First-principles data

C12H24MnN10O10 (P-1) by r2SCAN+rVV10 => occupation n_2p per N atom 3.0, DOS-weighted average of E − E_VBM over occupied N 2p states -5.62 eV, occupation n_1s per H atom 0.5, DOS-weighted average of E − E_VBM over occupied H 1s states -7.35 eV
Mn₂Co₂NiRhAl₂ (P4̄m2) by DFT-r2SCAN => occupation n_3d per Mn atom 5.7, barycentre of the filled part of the Mn 3d band referenced to the Fermi energy -2.34 eV, occupation n_3d per Co atom 7.9, barycentre of the filled part of the Co 3d band referenced to the Fermi energy -1.73 eV, occupation n_3d per Ni atom 8.8, barycentre of the filled part of the Ni 3d band referenced to the Fermi energy -2.34 eV
LiTl₂GeCl₅ (Cmc2₁) by r2SCAN+rVV10 => occupation n_3p per Cl atom 5.5, DOS-weighted average of E − E_VBM over occupied Cl 3p states -2.29 eV
RbIO2F2 (Pca21) by DFT-r2SCAN => occupation n_4p per Rb atom 6.0, DOS-weighted average of E − E_VBM over occupied Rb 4p states -7.98 eV, occupation n_5p per I atom 2.1, DOS-weighted average of E − E_VBM over occupied I 5p states -4.78 eV, occupation n_2p per O atom 4.9, DOS-weighted average of E − E_VBM over occupied O 2p states -1.64 eV
Tb₂CoGa₈ (P4/mmm) by DFT-r2SCAN => occupation n_4p per Ga atom 1.9, barycentre of the filled part of the Ga 4p band referenced to the Fermi energy -3.52 eV
C₁₈H₁₇FO₂S (P1̄) by r2SCAN+rVV10 => occupation n_3p per S atom 2.8, DOS-weighted average of E − E_VBM over occupied S 3p states -5.17 eV, occupation n_2p per F atom 5.3, DOS-weighted average of E − E_VBM over occupied F 2p states -6.11 eV
UIrPt₄ (F4̄3m) by DFT-r2SCAN => occupation n_6d per U atom 3.0, barycentre of the filled part of the U 6d band referenced to the Fermi energy -3.39 eV, occupation n_5f per U atom 2.8, barycentre of the filled part of the U 5f band referenced to the Fermi energy -1.05 eV, occupation n_5d per Ir atom 7.9, barycentre of the filled part of the Ir 5d band referenced to the Fermi energy -1.88 eV
PtGaSi (F4̄3m) by DFT-r2SCAN => occupation n_5d per Pt atom 8.9, barycentre of the filled part of the Pt 5d band referenced to the Fermi energy -4.50 eV, occupation n_4s per Ga atom 1.1, barycentre of the filled part of the Ga 4s band referenced to the Fermi energy -7.03 eV, occupation n_4p per Ga atom 2.1, barycentre of the filled part of the Ga 4p band referenced to the Fermi energy -4.47 eV
Au6Zn5Ga (Cmmm) by DFT-r2SCAN => occupation n_4p per Ga atom 2.9, barycentre of the filled part of the Ga 4p band referenced to the Fermi energy -4.42 eV
EuMg₂Si₂ (I4/mmm) by DFT-r2SCAN => occupation n_5d per Eu atom 1.9, barycentre of the filled part of the Eu 5d band referenced to the Fermi energy -3.00 eV, occupation n_4f per Eu atom 6.8, barycentre of the filled part of the Eu 4f band referenced to the Fermi energy -0.52 eV, occupation n_3p per Si atom 3.6, barycentre of the filled part of the Si 3p band referenced to the Fermi energy -2.77 eV
ZrSiAs2 (Pm) by DFT-r2SCAN => occupation n_4d per Zr atom 3.1, barycentre of the filled part of the Zr 4d band referenced to the Fermi energy -3.14 eV, occupation n_3p per Si atom 2.5, occupation n_4s per As atom 1.6, barycentre of the filled part of the As 4s band referenced to the Fermi energy -11.44 eV, occupation n_4p per As atom 3.6
Ag₅Sn (C2) by DFT-r2SCAN => occupation n_4d per Ag atom 9.9, barycentre of the filled part of the Ag 4d band referenced to the Fermi energy -5.01 eV, occupation n_5s per Sn atom 1.6, barycentre of the filled part of the Sn 5s band referenced to the Fermi energy -7.68 eV, occupation n_5p per Sn atom 3.2, barycentre of the filled part of the Sn 5p band referenced to the Fermi energy -3.53 eV
C₁₀H₈MnO₆ (C2/c) by r2SCAN+rVV10 => occupation n_3d per Mn atom 5.2, DOS-weighted average of E − E_VBM over occupied Mn 3d states -1.58 eV, occupation n_1s per H atom 0.6, DOS-weighted average of E − E_VBM over occupied H 1s states -6.18 eV, occupation n_2p per C atom 2.4, DOS-weighted average of E − E_VBM over occupied C 2p states -6.08 eV
Rb4LiCd3F12 (Im-3m) by DFT-r2SCAN => occupation n_4p per Rb atom 6.0, barycentre of the filled part of the Rb 4p band referenced to the Fermi energy -7.66 eV, occupation n_4d per Cd atom 9.9, barycentre of the filled part of the Cd 4d band referenced to the Fermi energy -5.39 eV, occupation n_2p per F atom 5.8, barycentre of the filled part of the F 2p band referenced to the Fermi energy -1.76 eV
La₂IrAgAu (P4/nmm) by DFT-r2SCAN => occupation n_4d per Ag atom 9.8, barycentre of the filled part of the Ag 4d band referenced to the Fermi energy -4.85 eV, occupation n_5d per Au atom 9.6, barycentre of the filled part of the Au 5d band referenced to the Fermi energy -4.99 eV
ordered Mg₀.₆₂₅Zn₀.₃₇₅ (I4/mmm) by DFT-r2SCAN => occupation n_3d per Zn atom 10, barycentre of the filled part of the Zn 3d band referenced to the Fermi energy -7.61 eV
TlMoF₄ (C2/c) by r2SCAN+U => occupation n_6s per Tl atom 1.8, DOS-weighted average of E − E_VBM over occupied Tl 6s states -2.78 eV, occupation n_6p per Tl atom 0.5, DOS-weighted average of E − E_VBM over occupied Tl 6p states -3.82 eV, occupation n_4d per Mo atom 3.8, DOS-weighted average of E − E_VBM over occupied Mo 4d states -2.51 eV
Tl2Mn3F8 (C2/m) by r2SCAN+U => occupation n_6s per Tl atom 1.9, DOS-weighted average of E − E_VBM over occupied Tl 6s states -3.36 eV, occupation n_6p per Tl atom 0.4, DOS-weighted average of E − E_VBM over occupied Tl 6p states -4.33 eV, occupation n_3d per Mn atom 5.1, DOS-weighted average of E − E_VBM over occupied Mn 3d states -2.06 eV
WPt₁₂Sn₃ (P4/mmm) by DFT-r2SCAN => occupation n_5p per Sn atom 2.5, barycentre of the filled part of the Sn 5p band referenced to the Fermi energy -5.64 eV
V₂CrIrN (P4/mmm) by DFT-r2SCAN => occupation n_2p per N atom 4.1, barycentre of the filled part of the N 2p band referenced to the Fermi energy -6.50 eV
MnIr₅ (Amm2) by DFT-r2SCAN => occupation n_3d per Mn atom 5.6, barycentre of the filled part of the Mn 3d band referenced to the Fermi energy -3.01 eV, occupation n_5d per Ir atom 7.9, barycentre of the filled part of the Ir 5d band referenced to the Fermi energy -3.95 eV
AgRhSnS₃ (Cmcm) by DFT-r2SCAN => occupation n_5p per Sn atom 2.1, occupation n_3p per S atom 4.5, barycentre of the filled part of the S 3p band referenced to the Fermi energy -3.48 eV
SnSe (R3m) by r2SCAN+rVV10 => occupation n_5s per Sn atom 1.9, DOS-weighted average of E − E_VBM over occupied Sn 5s states -6.32 eV, occupation n_5p per Sn atom 1.8, occupation n_4p per Se atom 4.5, DOS-weighted average of E − E_VBM over occupied Se 4p states -3.59 eV
LaCo₂Ga (R3̄m) by DFT-r2SCAN => occupation n_5d per La atom 2.1, barycentre of the filled part of the La 5d band referenced to the Fermi energy -2.12 eV, occupation n_4f per La atom 0.2, barycentre of the filled part of the La 4f band referenced to the Fermi energy -1.74 eV, occupation n_3d per Co atom 7.8, barycentre of the filled part of the Co 3d band referenced to the Fermi energy -2.58 eV